At the LDA level, the (10-10) surface of RbK4CuSb2 in R-3m (8.5 Å film) shows a work function φ of 1.63 eV.

According to r2SCAN, the (100) surface of Hf2PdCu2 in P4/mbm (13.6 Å film) has a work function φ of 3.75 eV.

According to r2SCAN, a (11-20)-oriented BaNiCu₂ surface in R-3m (4.2-Å-thick slab) has a work function φ of 3.37 eV.

At the HSE06 level, the (110) surface of V4MoPt5 in P4/mmm (3.8 Å film) shows a work function φ of 4.76 eV.

At the r2SCAN level, the (100) surface of TaNiGe in Pnma (6.2 Å film) shows a work function φ of 4.85 eV.

At the PBEsol+SOC level, a (100) slab of PdNi₄ (t_film ≈ 7 Å, surface ∥ parent {211}_cubic, outermost Ni → Co) shows a work function φ of 4.70 eV.

According to SG4, the (10-10) surface of La3Pd2CuIn3 in P-62m (19.7 Å film) has a work function φ of 2.63 eV.

At the LDA level, the (010) surface of MgZn3O4 in P21/m (4.5 Å film) shows a work function φ of 4.54 eV.

According to TASK, the (111) surface of BaBi3 in Pm-3m (8.8 Å film) has a work function φ of 3.00 eV.

According to r2SCAN, the (101) surface of Nb4Sn3 in I4/mmm (7.0 Å film) has a work function φ of 3.71 eV.

According to PBEsol, a (0001)-oriented NpPd₃ surface in P6₃/mmc (16.5-Å-thick slab) has a work function φ of 3.94 eV.

At the PBEsol level, a (111)-oriented Ti₆Ga₂C surface in Fm-3m (9.4-Å-thick slab) shows a work function φ of 4.28 eV.

According to PBEsol, a (110)-oriented Rh₂CoAl surface in Fm-3m (6.3-Å-thick slab) has a work function φ of 4.91 eV.

According to r2SCAN, the (10-11) surface of Au6CuSn12 in R-3 (7.7 Å film) has a work function φ of 4.28 eV.

According to HSE06, a neutral vacant Se site (Va_Se) (site 2 of 4) in a sheet of Hf₂TiSe₄Te₂ (27-atom supercell) (remark: doubtful) has a work function φ of 4.71 eV.

At the HSE12 level, a (100)-oriented Pt₆Ag₅ surface in C2/m (22.1-Å-thick slab) shows a work function φ of 5.27 eV.